- monoclinic AlNbO4 (C2/m), Mn substituting for Nb, 1 in 6: PBEsol+DMFT largest lasting moment of a d shell in the paramagnet 2.377 μB, largest instantaneous moment of a d shell 2.742 μB
- PtS3SeTi (P3m1, No. 156), phosphorus replacing sulfur (PS) (site 3 of 3), 1 in 12: MACE-MPA-0+D3(BJ) (machine-learned potential) substitution energy 1.63 eV
- Ni3O6Pt (R3, No. 146), cobalt replacing nickel (CoNi) (site 3 of 3), 1 in 12: DFT (r2SCAN) lattice constant a 4.995 Å, lattice constant c 13.48 Å, mean distance from the doped site to its 6 nearest neighbours 2.043 Å, change in volume per atom 0.146 %
- Mo4ReS9Te (Cm, No. 8), nanosheet, 1 layer: DFT (r2SCAN) (remark: doubtful) work function 3.97 eV
- Al2Ga2NP3 (P1, No. 1), neutral gallium vacancy defect (VGa) (next to 4 P), 32-atom cell: MS-PBEl computed widest gap near the Fermi level 0.309 eV, computed gap between filled and empty levels 0.000 eV
- Co7V3 (C2/m, No. 12): MACE-MPA-0 (machine-learned potential) volume 11.1 Å³/atom
- RbS2Sb (P-1, No. 2), neutral antimony self-interstitial (Sb_i), 32-atom cell: DFT (r2SCAN) largest shift of a host atom 1.225 Å
- Ga2MgRh2Zn (P-3m1, No. 164), neutral magnesium vacancy defect (VMg), 36-atom cell, from the pure elements: MACE-MPA-0 (machine-learned potential) formation energy 0.27 eV
- Ag25Ge2 (I4/mmm, No. 139), middle pair: DFT (r2SCAN) shortest distance between the two Ge atoms 4.127 Å
- Ba6PtSb2 (P31m), Pb substituting for Sb, 1 in 6: MS-PBEl (remark: doubtful: it includes the strain energy of another functional's geometry) substitution energy 0.89 eV
- Y4Al4O11 (Pm), Ca substituting for Y (site 1 of 4), 1 in 8: r2SCAN+D3(BJ) largest spin moment on one atom 0.020 μB
- (11-20) CsF6I surface (R-3, No. 148), 16.2 Å film: DFT (PBEsol) electron affinity 3.56 eV
- BaMgAgGa (R3m), (11-20) surface, 4.7 Å film: DFT-LDA density of states within about 0.2 eV of the Fermi level 0.621 states/eV per atom
- Nb6Sn6Sr (P6/mmm, No. 191), neutral tin vacancy defect (VSn) (site 2 of 3), 26-atom cell, from the pure elements: OFR2 formation energy 3.70 eV
- Au3Pt (P4/mmm, No. 123): r2SCAN+rVV10 density of states within about 0.2 eV of the Fermi level 0.380 states/eV per atom, mean Fermi velocity 8.637 10⁵ m/s
- C2GeInSc4 (P-6m2, No. 187), neutral germanium vacancy defect (VGe), 32-atom cell: DFT (r2SCAN) density of states within about 0.4 eV of the Fermi level 0.423 states/eV per atom
- La2RuPd (Fm-3m), (110) surface, 10.1 Å film: hybrid DFT (HSE06) computed band gap 0.00 eV
- Cu2S5Sb2 (C2/m, No. 12): OFR2 density of states within about 0.2 eV of the Fermi level 0.584 states/eV per atom
- PdNiCu4, (110) film, about 9 Å thick, with Zn for the outermost Cu: DFT (PBEsol) mean distance to the nearest neighbour 2.465 Å, height between the outermost atoms 7.894 Å, distance from a replaced site to the nearest atom of the rest of the film 2.398 Å
- Al4IrPt3Sr2 (C222, No. 21), silver replacing platinum (AgPt) (4-fold site), 1 in 9: MACE-MPA-0 (machine-learned potential) substitution energy 1.77 eV
- MgYSc4Se8 (R3m), neutral Se vacancy (next to 4 Sc), 28-atom cell: optB88-vdW density of states within about 0.4 eV of the Fermi level 0.643 states/eV per atom
- Ge2Mg2SSe2Te3 (Cm, No. 8): DFT (r2SCAN) (remark: doubtful: the cell and its end members may not have kept one structure) energy of mixing from Mg2Ge2Se3Te3 and Mg2Ge2S3Te3 in the Cm structure -4.752 meV/atom
- (110) FeInZr2 surface (P4/mmm, No. 123), 8.9 Å film: DFT (PBEsol) net magnetic moment 0.00 μB/atom
- AgGdMg2 (I4/mmm, No. 139), indium replacing magnesium (InMg), 1 in 16: DFT (PBEsol) density of states within about 0.4 eV of the Fermi level 1.153 states/eV per atom, net spin moment of the cell 0.000 μB, largest spin moment on one atom 7.163 μB